First-principles data

crystal; space group; case; method; remark; result
amorphous InGaZnO4 of low density (5.53 g/cm³); -; "Ga atom (bonded to 4 O; 3.04 Å from the defect) at an O vacancy holding one H (charge -1; as H on metal; the missing O was bonded to 2 In, 1 Ga and 1 Zn; nearest metals Zn at 1.6 Å, In at 2.0 Å, In at 2.7 Å, Ga at 3.3 Å and Zn at 3.4 Å)"; r2SCAN; "such values missed their lab check; a learned potential made the glass; metals trap two of the electrons, and in HSE06 such forms are almost never as stable as charge +1; includes a lasting rearrangement of the glass"; "⁷¹Ga quadrupolar coupling constant C_Q -20.6 MHz; quadrupolar asymmetry 0.63"
the reaction Ru(cymene)(chd)* → Ru(cyclo[C(C(CH3)2)CHCHC(CH3)CHCH])(chd)* + H* on Ru(0001) precovered with 5.7 NH per nm²; -; 1.59 nm² cell, chd: 1,3-cyclohexadiene, cymene: p-cymene; rev-vdW-DF2; the barrier may be too high, as the path starts above the reactants' lowest state; "C-H bond length in the transition state (breaking bond) 1.50 Å; TS imaginary mode frequency with a frozen slab (absolute value) 895 cm⁻¹; net atomic Bader charges summed over the adsorbate in the transition state -0.37 e; change in forward activation energy on including zero-point energy -0.26 eV"
reaction 4 Zn(C2H5)2(g) + MoI4(g) → Mo(s) + 4 Zn(C2H5)I(g) + 4 C2H4(g) + 2 H2(g); -; -; CCSD(T) with measured sublimation enthalpies; -; enthalpy change of the reaction at 298 K -1.62 eV
monoclinic HfO2; -; C(O)–H(i) center, charge +3, on the O site with 3 Hf at 2.04 to 2.14 Å; r2SCAN; -; "mean QTAIM charge q(O) of 2 atoms 1.9 Å from the centre of the defect -1.24 e; atoms-in-molecules (AIM) charge of one hafnium atom 2.4 Å from the defect's center 2.57 e; atoms-in-molecules (AIM) charge of one oxygen atom 2.4 Å from the defect's center -1.36 e; atoms-in-molecules (AIM) charge of one hafnium atom 2.5 Å from the defect's center 2.62 e; atoms-in-molecules (AIM) charge of one oxygen atom 2.5 Å from the defect's center -1.30 e; atoms-in-molecules (AIM) charge of one hafnium atom 2.6 Å from the defect's center 2.60 e"
methylated amorphous SiO2 (a model of SiOCH), with 2.8 Si-CH3 and 1.4 OH per nm², carrying the product of O-H* + Ru(C6H6)(chd) → O-Ru(C6H6)(chd·H)*; -; reaction Ru(C6H6)(chd·H)* + H2 → RuH(C6H6)(chd·H)* + H* (with that H on an atom that held the fragment), 1.45 nm² cell; optB88-vdW//r2SCAN+rVV10; "not checked against measurements; a lower path may exist; one patch of a glass that a learned potential made; the slab may have a lower form"; "activation energy Ea referenced to the adsorbed state 1.26 eV; transition-state energy relative to the separated reactants 1.16 eV"
Si(001)-2×1 with all other surface sites capped by H; -; band of the antisymmetric B-H stretch of BH2 bonded to Ge and Si (one mode per cell) at the reacting site after the step BH3(g) → BH2* + H* (at the two atoms of one dimer (bare Si and bare Ge)), 2.4 nm² cell; PBEsol; the product may have lower forms; harmonic wavenumber 2513 cm⁻¹
Al2O3; R-3c; corundum-type structure, in tension along [0001], other stresses relaxed; r2SCAN; -; "separation of the aluminum–oxygen neighbours most extended by the load at 0% applied tensile strain 1.967 Å; separation of the aluminum–oxygen neighbours most extended by the load at 1% applied tensile strain 1.972 Å; separation of the aluminum–oxygen neighbours most extended by the load at 2.5% applied tensile strain 1.980 Å; separation of the aluminum–oxygen neighbours most extended by the load at 5% applied tensile strain 1.994 Å; separation of the aluminum–oxygen neighbours most extended by the load at 7.5% applied tensile strain 2.012 Å; separation of the aluminum–oxygen neighbours most extended by the load at 10% applied tensile strain 2.033 Å"